[GGA-PBEsol] TiSi2-type titanium digermanide, biaxial ε∥ = -0.5%, (001) plane: min. optical phonon freq. at Γ (imag. as negative) = 96.57 cm^-1
[HSE] Pb1 Si2 Sn3 (space group Imm2), biaxial ε∥ = +2.4%, (100) plane: atomic volume = 31.5 Å^3/atom
[HSE] Ge1 Sn2 Te3 (space group P-3m1): atomic volume = 30.1 Å^3/atom
[r²SCAN] Ba1 Cu2 S2 (space group I4₁/amd), biaxial ε∥ = -1%, (001) plane: min. optical phonon freq. at Γ (imag. as negative) = 30.49 cm^-1, one-third of the trace of the high-frequency dielectric tensor = 5.427, directionally averaged long-wavelength refractive index = 2.330
[HSE] Be4 O3 Te1 (space group P-43m) (remark: doubtful: it includes the strain energy of another functional's geometry): alloy formation enthalpy from the F-43m parent compounds BeTe and BeO = 796.6 meV/atom
[HSE06+D3(BJ)] S3 Se1 Te2 Zr3 (space group Cm), biaxial ε∥ = -1.5%, (001) plane: computed min. direct gap = 0.825 eV
[GGA-PBEsol] Lu3Sb2S (space group P-3m1): room-temperature resistivity = 34.0 μΩ cm
[r²SCAN] cubic perovskite magnesium titanate: one-third of the trace of the high-frequency dielectric tensor = 5.560, directionally averaged long-wavelength refractive index = 2.358, extraordinary minus ordinary refractive index = 0.000 [experiment: MgTiO3 (geikielite (hexagonal), R-3): refractive index 2.19 (mean index)]
[r2SCAN+rVV10] LaCN2Br (space group P21/m): ΔEf = -1.44 eV/atom
[PET-OMAD-S (machine-learned potential)] Hg4 Pb2 S3 Se3 (space group P1), +3% (001) biaxial strain, out-of-plane dimension fixed: total energy per atom referenced to zero strain = 9.072 meV/atom, average in-plane stress (σxx + σyy)/2 (tensile > 0) = 1.635 GPa
[DFT-LDA] Mo5 Ta1 (space group Cmmm): mean density of states in a window of roughly ±0.2 eV centred on EF = 0.522 states/eV per atom
[rVV10] WMo2S5Te (space group P3m1): GH = 35.29 GPa, Hill Young's modulus EH = 87.35 GPa, c11 = 194.5 GPa, c12 = 47.59 GPa, c13 = 17.19 GPa, c33 = 52.79 GPa
[GGA-PBEsol] Co1 Nb1 Si1 (space group F-43m) (remark: doubtful): static dielectric constant ε0 = 33.3
[PET-MAD-S 1.6 (machine-learned potential)] LaGeAl3 (space group I4mm): ΔEf = -0.46 eV/atom
[SevenNet-l3i5 (machine-learned potential)] Ba2SiSe5 (space group Cm) (remark: without LO-TO splitting): highest optical phonon frequency at Γ = 429 cm^-1
[Stillinger-Weber (force field)] Cd2 S2 Se3 Zn3 (space group R3m), biaxial ε∥ = -2%, (11-20) plane: atomic volume = 22.9 Å^3/atom